Computed values

LAK gives RuVO4 (space group Cmmm) (remark: doubtful: it includes the strain energy of another functional's geometry) a ΔHf of -1.95 eV atom⁻¹.
PBE+U predicts that Gd3Ag4Ge (space group I4/mcm) has a ΔHf of -0.33 eV atom⁻¹.
PBE+U gives Mg2IrNiO6 (space group P21/c) a ΔHf of -1.89 eV atom⁻¹.
DFT (PBEsol) gives ordered GaP0.6As0.4 (space group I-4m2) (remark: doubtful: it includes the strain energy of another functional's geometry) a ΔHf of -0.35 eV atom⁻¹.
DFT (PBEsol) predicts that TaI4 (space group P4/mcc) has a ΔHf of -0.58 eV atom⁻¹.
DFT-LDA gives ordered Si0.5Ge0.3Sn0.2 (space group R3m) a ΔHf of 0.11 eV atom⁻¹.
LAK predicts that NbHfO4 (space group Cmmm) (remark: doubtful: it includes the strain energy of another functional's geometry) has a ΔHf of -3.26 eV atom⁻¹.
DFT (r2SCAN) predicts that Sn2ZnO3 (space group Cmm2) has a ΔHf of -1.32 eV atom⁻¹.
r²SCAN+rVV10 predicts that W2MoReSe8 (space group Pmm2) has a ΔHf of -0.53 eV atom⁻¹.
MACE-MPA-0 (machine-learned potential) predicts that CeO2 (space group P42/mnm) has a ΔHf of -3.51 eV atom⁻¹. When CeO2 (cerianite, Fm-3m) is measured, the formation enthalpy is -1088.7 kJ/mol (298.15 K).
DFT (PBE) gives BaPd2CS (space group P4mm) (remark: doubtful: it includes the strain energy of another functional's geometry) a ΔHf of -0.15 eV atom⁻¹.
DFT (PBE) predicts that AlRuO3 (space group Pm-3m) (remark: not the ground state) has a ΔHf of -1.09 eV atom⁻¹.
DFT (r2SCAN) gives Sr2NbTiO6 (space group P4/mmm) a ΔHf of -3.29 eV atom⁻¹.
WC predicts that RuCo2PtSi4 (space group R-3m) (remark: doubtful: it includes the strain energy of another functional's geometry) has a ΔHf of -0.41 eV atom⁻¹.
PBE+D3(BJ) predicts that ZrSSe (space group C2/m) has a ΔHf of -1.51 eV atom⁻¹.
r²SCAN+SOC gives Ti2CSi (space group Pmc21) (remark: doubtful: it includes the strain energy of another functional's geometry) a ΔHf of -0.55 eV atom⁻¹.
PW91 predicts that Pb2Si3C3Sn2 (space group P3m1) (remark: doubtful: it includes the strain energy of another functional's geometry) has a ΔHf of 0.38 eV atom⁻¹.
vdW-DF-cx predicts that MgIn3 (space group Pm-3m) has a ΔHf of -0.05 eV atom⁻¹.
MS2 gives ZrTi2N3 (space group Cmcm) (remark: doubtful: it includes the strain energy of another functional's geometry) a ΔHf of -1.80 eV atom⁻¹.
MACE-MPA-0 (machine-learned potential) predicts that GeWSe4 (space group P2/m) (remark: doubtful: it includes the strain energy of another functional's geometry) has a ΔHf of -0.19 eV atom⁻¹.
DFT (PBE) predicts that Fe2CoPd (space group Cmcm) (remark: doubtful: it includes the strain energy of another functional's geometry) has a ΔHf of 0.05 eV atom⁻¹.
PET-OMat-S (machine-learned potential) gives CdCoSeTe (space group Cm) a ΔHf of -0.17 eV atom⁻¹.
DFT-LDA predicts that BiSb3SeTe5 (space group Cm) has a ΔHf of -0.10 eV atom⁻¹.
DFT (PBE) predicts that ZrGeO4 (space group P21) has a ΔHf of -2.43 eV atom⁻¹.
WC predicts that Ca4InBi (space group P4mm) (remark: doubtful: it includes the strain energy of another functional's geometry) has a ΔHf of -0.55 eV atom⁻¹.
rev-vdW-DF2 predicts that GaAlBN3 (space group P3m1) has a ΔHf of -0.26 eV atom⁻¹.
MACE-MPA-0 (machine-learned potential) predicts that Fe5Pt3Ni2 (space group P2/m) has a ΔHf of -0.15 eV atom⁻¹.
DFT (r2SCAN) predicts that SnTa4C3Ge2 (space group P3m1) (remark: doubtful: it includes the strain energy of another functional's geometry) has a ΔHf of 0.28 eV atom⁻¹.
DFT (r2SCAN) gives Si3NbC4 (space group Cmmm) a ΔHf of 0.40 eV atom⁻¹.
PET-MAD-S 1.6 (machine-learned potential) predicts that ordered Sn1.5Ge0.5C (space group P3m1) (remark: doubtful: it includes the strain energy of another functional's geometry) has a ΔHf of 0.70 eV atom⁻¹.
AM05 gives ZrMo3Fe3Ge6 (space group Cmm2) (remark: not the ground state; doubtful: it includes the strain energy of another functional's geometry) a ΔHf of -0.25 eV atom⁻¹.
DFT-LDA gives WPt (space group P4/nmm) a ΔHf of -0.22 eV atom⁻¹.